{"formula": "Sr4Pt3Au", "sg": "Pmm2", "xc": "r²SCAN", "formation energy [eV/atom]": -0.88}
{"formula": "ordered KBr0.2Cl0.8", "sg": "C2/m", "xc": "r²SCAN+rVV10", "electrons per atom (filled shells, K 3p)": 6.0, "band centre from the valence band top (filled shells, K 3p) [eV]": -11.21, "electrons per atom (filled shells, Br 4p)": 5.8, "band centre from the valence band top (filled shells, Br 4p) [eV]": -0.36, "electrons per atom (filled shells, Cl 3p)": 5.8, "band centre from the valence band top (filled shells, Cl 3p) [eV]": -0.83}
{"formula": "RbInH2", "sg": "Cmcm", "xc": "r²SCAN", "electron density of states mass [m_e]": 0.30, "effective density of conduction states at 300 K [per cm³]": 4e+18, "distance to the next conduction band [eV]": 0.64, "hole mass [m_e]": 0.27, "hole density of states mass [m_e]": 2.2, "effective density of valence states at 300 K [per cm³]": 8.4e+19}
{"formula": "Mn2Co3Ga", "sg": "Cmmm", "xc": "r²SCAN", "nearest neighbours (Mn–Co) [Å]": 2.43, "nearest neighbours (Co–Ga) [Å]": 2.44}